Computed values

Formula; Space group; Theory; Result
CsCl-type TmMg; -; PBEsol, Reuss's bound at 300 K; PBEsol-calculated K_Reuss at 300 K 44 GPa
tetragonal CaY₂O₃Te; P4₂/mnm, tetragonal; r2SCAN; magnetic moment per atom 0.0 μ_B/atom
KH4ClF4; P4/nbm; HSE06; calculated bandgap 7.6 eV
Sr3Ge2N2; P21/m; r2SCAN+rVV10; "majority-minus-minority spin polarisation of the current 0.0 %; r.m.s. velocity on the Fermi surface 5.46 10⁵ m/s; ħω_p (minimum over directions) 0.51 eV; ρ0λ 50.4 10⁻¹⁶ Ω m²; ρλ along the best axis 17.5 10⁻¹⁶ Ω m²; largest intraband plasma frequency 3.91 eV"